First-principles data

Crystal & Symmetry & System & Method & Remark & Result \\
\hline
Sr$_7$Os$_4$O$_{19}$ & C2/m & at T = 600 K & DFT-r2SCAN & - & lattice thermal conductivity 1.2 W m-1 K-1; lattice thermal conductivity without isotope scattering 1.2 W m-1 K-1; phonon thermal conductivity κ$_{ph}$ in grains of size 100 nm 1.1 W m-1 K-1; lattice thermal diffusivity (D$_{lat}$) 0.40 mm²/s; isochoric heat capacity per unit volume 2.99 MJ/(m³ K); heat-capacity-weighted relative anharmonic linewidth (% of phonon frequency) 6.7 \\
Ba$_2$PtInO$_6$ & R$\bar{3}$m & - & DFT-r2SCAN & has imaginary modes; without LO-TO splitting & ω$_{max}$(Γ) 740 cm⁻¹ \\
Y$_3$O$_3$Se & R$\bar{3}$ & at T = 600 K & DFT-r2SCAN & - & lattice contribution to the thermal conductivity along a within one grain of size 100 nm 3.7 W m-1 K-1; b-axis lattice thermal conductivity of a single 100 nm grain 3.7 W m-1 K-1; c-axis κ$_{ph}$ within one 100 nm crystallite 2.8 W m-1 K-1 \\
CuBe$_2$GaTe$_4$ & I$\bar{4}$2m & at T = 300 K & r2SCAN+rVV10 & - & lattice thermal conductivity 21 W m-1 K-1; lattice thermal conductivity without isotope scattering 23 W m-1 K-1; phonon thermal conductivity κ$_{ph}$ in grains of size 100 nm 8.4 W m-1 K-1; lattice thermal diffusivity (D$_{lat}$) 14 mm²/s; isochoric heat capacity per unit volume 1.52 MJ/(m³ K); heat-capacity-weighted relative anharmonic linewidth (% of phonon frequency) 0.67 \\
CaSn$_4$Te$_5$ & I4/mmm & - & HSE06 + SOC & - & intrinsic electrical conductivity in the a direction divided by the relaxation time at 300 K 0.0063 ×10¹⁸ per Ω m s; intrinsic electrical conductivity in the a direction divided by the relaxation time at 600 K 0.38 ×10¹⁸ per Ω m s; intrinsic electrical conductivity in the a direction divided by the relaxation time at 900 K 2.0 ×10¹⁸ per Ω m s; undoped electrical conductivity over relaxation time along the c axis at 300 K 0.0013 ×10¹⁸ per Ω m s; undoped electrical conductivity over relaxation time along the c axis at 600 K 0.074 ×10¹⁸ per Ω m s; undoped electrical conductivity over relaxation time along the c axis at 900 K 0.44 ×10¹⁸ per Ω m s \\
Y2CuB4O10 & P2_1/c & - & DFT-r2SCAN & - & 1D u$_{rms}$(Y) at 0 K 0.034 Å; 1D u$_{rms}$(Cu) at 0 K 0.039 Å; 1D u$_{rms}$(B) at 0 K 0.049 Å; 1D u$_{rms}$(O) at 0 K 0.050 Å \\
Na$_4$PbO$_4$ & P$\bar{1}$ & - & DFT-r2SCAN & - & vibrational free energy at 50 K 47 meV per atom; vibrational free energy at 100 K 45 meV per atom; vibrational free energy at 200 K 31 meV per atom; vibrational free energy at 298 K 9 meV per atom; vibrational free energy at 600 K -100 meV per atom; vibrational free energy at 1000 K -302 meV per atom \\
Na$_2$Mn(SO$_4$)$_2$·2H$_2$O & P2$_1$/c & - & r2SCAN+U and HSE06 & - & low-frequency dielectric constant 8 \\
Ba4Mg(CN2)4F2 & P21/c & - & DFT-r2SCAN & - & V/N 15 Å³/atom \\
MgZnS2 & Pmn21 & electrons & r2SCAN + SOC & - & absolute Seebeck coefficient S(T = 300 K) at doping level N = 1e+18 cm⁻³ -315 μV/K; absolute Seebeck coefficient S(T = 300 K) at doping level N = 1e+19 cm⁻³ -137 μV/K; absolute Seebeck coefficient S(T = 300 K) at doping level N = 1e+20 cm⁻³ -37 μV/K \\
Sr2InGaO5 & Cmc21 & electrons & r2SCAN + SOC & - & absolute Seebeck coefficient S(T = 900 K) at doping level N = 1e+18 cm⁻³ -497 μV/K; absolute Seebeck coefficient S(T = 900 K) at doping level N = 1e+19 cm⁻³ -301 μV/K; absolute Seebeck coefficient S(T = 900 K) at doping level N = 1e+20 cm⁻³ -129 μV/K \\
FeMoO4Cl & P4/nmm & - & r2SCAN+U+rVV10 & - & percent a-axis strain at 1% volumetric strain 0.01; Δc/c$_0$ in percent at a ΔV/V$_0$ of 1% 0.98 \\